First-principles data

When the gas-phase reaction InF3 + HCOOH → In(HCOO)F2 + HF is calculated with transition-state theory with Eckart tunneling on ωB97M-V//ωB97X-D3(BJ) (remark: this method missed its lab check on rates; in ωB97M-V at 300 °C it's limited by collisions, so only an upper bound; overstated, as the saddle lies below the reactants), the log10 of the reaction probability per collision (100 °C, high-pressure limit) is 0.0, the log10 of the reaction probability per collision (200 °C, high-pressure limit) is 0.0, the log10 of the reaction probability per collision (300 °C, high-pressure limit) is 0.0 and the log10 of the reaction probability per collision (400 °C, high-pressure limit) is 0.0.
We ran transition-state theory with Eckart tunneling on ωB97M-V//ωB97X-D3(BJ) on the gas-phase reaction Al(CH3CH(CH3)O)(CH3)2 + cyclo[OSiH2OSiH2OSiH2OSiH2] → Al(OSiH2OSiH2OSiH2OSiH2CH3)(CH3CH(CH3)O)(CH3) (second reactant: a molecular model of a siloxane ring of four Si; surface modeled: silica) (remark: not checked against measurements) and found that its log10 of the reaction probability per collision (100 °C, high-pressure limit) is -12.1, its log10 of the reaction probability per collision (200 °C, high-pressure limit) is -11.3, its log10 of the reaction probability per collision (300 °C, high-pressure limit) is -10.8 and its log10 of the reaction probability per collision (400 °C, high-pressure limit) is -10.3.
We ran transition-state theory with Eckart tunneling on ωB97M-V//ωB97X-D3(BJ) on the gas-phase addition RuOF4 + H2 → RuH(OH)F4 (remark: not checked against measurements; spin-contaminated; needs a change of spin, so may be far slower; may be far slower at low pressure; a path in another spin may be far faster) and found that its log10 of the reaction probability per collision (100 °C, singlet path, high-pressure limit) is -31.9, its log10 of the reaction probability per collision (200 °C, singlet path, high-pressure limit) is -26.2, its log10 of the reaction probability per collision (300 °C, singlet path, high-pressure limit) is -22.3 and its log10 of the reaction probability per collision (400 °C, singlet path, high-pressure limit) is -19.4.
We ran transition-state theory on rev-vdW-DF2//r²SCAN+rVV10 on the reaction [C4H9O3P]H* + Mo(NtBu)2(NMe2)2 → [C4H9O3P]Mo(NtBu)2(NMe2)* + HNMe2 (Mo(NtBu)2(NMe2)2 = bis(tert-butylimido)bis(dimethylamido)molybdenum) at a full inhibitor layer of butylphosphonic acid (bound by BuPO3H2 + OH* → PC4H10O3* + H2O; 5.4 per nm²) on amorphous Al2O3 with 7.2 OH per 100 Å² of surface (lateral cell area 1.11 nm², under 10 Pa of gas) (remark: not checked against measurements; one patch of a glass that a learned potential made; the reference layer relaxed to a lower form; the slab has a lower form; with estimated vibrations) and found that its log10 of the reaction probability per collision (250 °C) is -12.3.
We ran transition-state theory with Eckart tunneling on ωB97M-V//ωB97X-D3(BJ) on the gas-phase reaction Hf(CH3O)3Cp + SiH(NH2)3 → HfH(CH3O)3 + Si(NH2)3(cyclo[CHCHCHCHCH]) (second reactant: a molecular model of a hydride on nitride; surface modeled: silicon nitride) (remark: not checked against measurements; another of the model's groups binds in the highest saddle, which may lie too low) and found that its log10 of the reaction probability per collision (100 °C, high-pressure limit) is -21.5, its log10 of the reaction probability per collision (200 °C, high-pressure limit) is -18.5, its log10 of the reaction probability per collision (300 °C, high-pressure limit) is -16.5 and its log10 of the reaction probability per collision (400 °C, high-pressure limit) is -15.2.
We ran transition-state theory on optB88-vdW//r²SCAN+rVV10 on the reaction MoO2Cl2 → MoO2Cl* + Cl* on Ru(0001) with O adatoms occupying 25% of the hcp hollow sites in a (2×2) array (lateral cell area 1.01 nm², under 10 Pa of gas) (remark: r2SCAN+rVV10 missed its lab check on sticking probabilities; an upper limit; no saddle was found) and found that its log10 of the reaction probability per collision (250 °C) is 0.0.
When GeH4 + SiCl2 → GeH3SiHCl2 (insertion, gas phase) is calculated with transition-state theory with Eckart tunneling on ωB97M-V//ωB97X-D3(BJ) (remark: this method missed its lab check on rates; may be far slower at low pressure), the log10 of the reaction probability per collision (100 °C, high-pressure limit) is -16.7, the log10 of the reaction probability per collision (200 °C, high-pressure limit) is -14.0, the log10 of the reaction probability per collision (300 °C, high-pressure limit) is -12.1 and the log10 of the reaction probability per collision (400 °C, high-pressure limit) is -10.8.
We ran transition-state theory with Eckart tunneling on ωB97M-V//ωB97X-D3(BJ) on the gas-phase abstraction Ru(EtCp)(dmpd) + H → Ru(cyclo[C(CH2CH2)CHCHCHCH])(dmpd) + H2 (dmpd: 2,4-dimethylpentadienyl) (remark: not checked against measurements) and found that its log10 of the reaction probability per collision (100 °C, high-pressure limit) is -7.8, its log10 of the reaction probability per collision (200 °C, high-pressure limit) is -6.7, its log10 of the reaction probability per collision (300 °C, high-pressure limit) is -5.9 and its log10 of the reaction probability per collision (400 °C, high-pressure limit) is -5.3.
When the abstraction reaction SnCl2 + H → SnCl + HCl in the gas phase is calculated with transition-state theory with Eckart tunneling on ωB97M-V//ωB97X-D3(BJ) (remark: overstated, as the saddle lies below the reactants), the log10 of the reaction probability per collision (100 °C, high-pressure limit) is -1.2, the log10 of the reaction probability per collision (200 °C, high-pressure limit) is -1.4, the log10 of the reaction probability per collision (300 °C, high-pressure limit) is -1.5 and the log10 of the reaction probability per collision (400 °C, high-pressure limit) is -1.6.
When the vapor-phase ligand metathesis of InCl3 with Si2H6 giving InHCl2 and SiH3SiH2Cl is calculated with transition-state theory with Eckart tunneling on ωB97M-V//ωB97X-D3(BJ) (remark: not checked against measurements), the log10 of the reaction probability per collision (100 °C, high-pressure limit) is -14.2, the log10 of the reaction probability per collision (200 °C, high-pressure limit) is -12.2, the log10 of the reaction probability per collision (300 °C, high-pressure limit) is -10.9 and the log10 of the reaction probability per collision (400 °C, high-pressure limit) is -10.0.
We ran transition-state theory with Eckart tunneling on ωB97M-V//ωB97X-D3(BJ) (ωB97X-V for some structures) on the gas-phase reaction MoOCl4 + cyclo[CH2SiH2CH2SiH2] → MoO(CH2SiH2CH2SiH2Cl)Cl3 (second reactant: a molecular model of a carbosilane ring of two Si; surface modeled: a low-k organosilicate) (remark: not checked against measurements) and found that its log10 of the reaction probability per collision (100 °C, high-pressure limit) is -20.8, its log10 of the reaction probability per collision (200 °C, high-pressure limit) is -17.6, its log10 of the reaction probability per collision (300 °C, high-pressure limit) is -15.5 and its log10 of the reaction probability per collision (400 °C, high-pressure limit) is -14.0.
When the reaction O-H* + Hf(NMe2)4 → O-Hf(NMe2)3* + HNMe2 (Hf(NMe2)4 = tetrakis(dimethylamido)hafnium) at a full inhibitor layer of trimethoxy(propyl)silane (bound by Si(nPr)(OMe)3 + H* → SiC5H13O2* + CH4O; 2.0 per nm²) on amorphous WO3 with 4.1 OH per nm² (a model of tungsten's native oxide) (1.46 nm² cell, gas at 10 Pa) is calculated with transition-state theory on rev-vdW-DF2//r²SCAN+rVV10 (remark: not checked against measurements; from a constrained structure, not a true saddle; one patch of a glass that a learned potential made; with estimated vibrations), the log10 of the reaction probability per collision (250 °C) is -18.2.